| compound | system | method | remark | result |
|---|---|---|---|---|
| ZnCl2 on bare beta-Ga2O3(010) | coverage 0.73 per nm², intact | r2SCAN+rVV10 | the surface is metastable, as it has a lower form; at best metastable, as a reacted form is lower in r2SCAN+rVV10 | shortest Cl(adsorbate)-Ga(surface) bond length 2.43 Å; shortest Zn(adsorbate)-O(surface) bond length 1.97 Å; largest-magnitude change in Zn-Cl bond length on adsorption (signed) 0.164 Å |
| AlCl3 adsorbed on GaN(0001), with H on three in four of the top Ga atoms | coverage 0.95 per nm², intact | r2SCAN+rVV10 | partly dissociated, with a bond stretched by over 18%; the slab has an unscreened polarization field; a bond of the surface opens | shortest Cl(adsorbate)-Ga(surface) bond length 2.30 Å; shortest Al(adsorbate)-H(surface) bond length 1.69 Å; largest-magnitude change in Al-Cl bond length on adsorption (signed) 0.378 Å |